A pair of Cu atoms, each substituting for Al, in aluminium (Al) (Fm-3m) (supercell with 108 lattice sites) was studied in PBEsol on rescaled r2SCAN geometries (remark: not checked against measurements; may not be converged with the k-mesh; only an order of magnitude, with no vibrational entropy), where its log10 of the equilibrium pairing constant (the pairs' concentration over the product of the lone atoms', all per host atom, in dilute solution at 100 °C) equals 1.5 and its log10 of the equilibrium pairing constant (the pairs' concentration over the product of the lone atoms', all per host atom, in dilute solution at 400 °C) equals 1.2.
The Al-F complex (substitutional Al and off-center substitutional F on two Ru sites) in elemental ruthenium (Ru) (P63/mmc) (supercell with 96 lattice sites) was studied in DFT-r2SCAN (remark: not checked against measurements; may include binding to the vacancy beside F; the interaction reaches far, so further shells and periodic images may matter; only an order of magnitude, with no vibrational entropy), where its log10 of the equilibrium pairing constant (the pairs' concentration over the product of the lone atoms', all per host atom, in dilute solution at 100 °C) equals 10.8 and its log10 of the equilibrium pairing constant (the pairs' concentration over the product of the lone atoms', all per host atom, in dilute solution at 400 °C) equals 6.3.
Within RPBE on rescaled r2SCAN geometries, the Ti_Al + H_i defect complex in ruthenium monoaluminide (RuAl) (Pm-3m) (CsCl structure, 108-atom host supercell) (remark: not checked against measurements; only an order of magnitude, with no vibrational entropy) is found to have a log10 of the equilibrium pairing constant (the pairs' concentration over the product of the lone atoms', all per host atom, in dilute solution at 100 °C) of 2.5 and a log10 of the equilibrium pairing constant (the pairs' concentration over the product of the lone atoms', all per host atom, in dilute solution at 400 °C) of 1.7.
The interstitial-interstitial B–O complex in molybdenum (Mo) (Im-3m) (supercell with 108 lattice sites) was studied in RPBE on rescaled r2SCAN geometries (remark: not checked against measurements; the interaction reaches far, so further shells and periodic images may matter; only an order of magnitude, with no vibrational entropy), where its log10 of the equilibrium pairing constant (the pairs' concentration over the product of the lone atoms', all per host atom, in dilute solution at 100 °C) equals 7.0 and its log10 of the equilibrium pairing constant (the pairs' concentration over the product of the lone atoms', all per host atom, in dilute solution at 400 °C) equals 4.2.
Within RPBE on rescaled r2SCAN geometries, the interstitial-interstitial C–O complex in elemental rhodium (Rh) (Fm-3m) (supercell with 108 lattice sites) (remark: not checked against measurements; may not be converged with the cell's size; only an order of magnitude, with no vibrational entropy) is found to have a log10 of the equilibrium pairing constant (the pairs' concentration over the product of the lone atoms', all per host atom, in dilute solution at 100 °C) of 1.4 and a log10 of the equilibrium pairing constant (the pairs' concentration over the product of the lone atoms', all per host atom, in dilute solution at 400 °C) of 1.3.